DFT results

compound & space group & case & theory & remark & result \\
\hline
C3Si & P-4m2 & -2% biaxial strain in the (001) plane & rSCAN & - & energy relative to the unstrained structure 13.46 meV atom⁻¹; mean in-plane normal stress in the tension-positive convention -13.86 GPa \\
Cd$_2$SSe & No. 156 & +3% biaxial strain parallel to (11$\bar{2}$0), zero out-of-plane strain & PBE & - & energy relative to the unstrained structure 16.47 meV atom⁻¹; mean in-plane normal stress in the tension-positive convention 2.921 GPa \\
HfS$_2$ & - & freestanding sheet, uniaxial strain ε$_{xx}$ = +4%, x ∥ shortest lattice vector & PBE & - & energy relative to the unstrained structure 13.38 meV atom⁻¹; 2D uniaxial stress σ (positive in tension) 2.777 N/m \\
Nb$_4$C$_2$PS & No. 187 & (0001) biaxial strain, ε = +1.2% & SevenNet-l3i5 (machine-learned potential) & - & energy relative to the unstrained structure 2.599 meV atom⁻¹; mean in-plane normal stress in the tension-positive convention 2.470 GPa \\
SiP & - & freestanding sheet, biaxially strained in plane by +2% & PET-OMat-S (machine-learned potential) & - & energy relative to the unstrained structure 7.502 meV atom⁻¹; avg. in-plane σ$_{2D}$ (tension > 0) 1.925 N/m \\
HfAg5Sn2 & Pmm2 & +2% biaxial strain in the (100) plane & PET-OMat-S (machine-learned potential) & - & energy relative to the unstrained structure 5.846 meV atom⁻¹; mean in-plane normal stress in the tension-positive convention 2.259 GPa \\
HgZn$_2$SeTe$_2$ & No. 156 & (0001) biaxial strain, ε = -2.4% & PET-OMat-S (machine-learned potential) & - & energy relative to the unstrained structure 8.033 meV atom⁻¹; mean in-plane normal stress in the tension-positive convention -1.859 GPa \\
Ti$_2$CuAl & No. 123 & (001) biaxial strain, ε = -0.5% & EAM (force field) & - & energy relative to the unstrained structure 0.106 meV atom⁻¹; mean in-plane normal stress in the tension-positive convention -0.219 GPa \\
In$_2$Al$_4$NP$_5$ & No. 8 & under uniaxial strain of +1.5% in the [100] direction, other dimensions fixed & PBEsol & - & energy relative to the unstrained structure 2.146 meV atom⁻¹; tension-positive uniaxial stress 2.316 GPa \\
C & - & freestanding sheet, biaxially strained in plane by +3% & GFN1-xTB (tight binding) & - & energy relative to the unstrained structure 64.94 meV atom⁻¹; avg. in-plane σ$_{2D}$ (tension > 0) 12.35 N/m \\
ScInAl2N4 & Pm & +1.5% biaxial strain in the (100) plane, other dimensions held & SevenNet-l3i5+D3(BJ) (machine-learned potential) & - & energy relative to the unstrained structure 6.989 meV atom⁻¹; mean in-plane normal stress in the tension-positive convention 5.813 GPa \\
berthierite (FeSb2S4) & Pnma & -2.4% uniaxial strain along [100] & r2SCAN & doubtful & energy relative to the unstrained structure 2.441 meV atom⁻¹; tension-positive uniaxial stress -1.626 GPa \\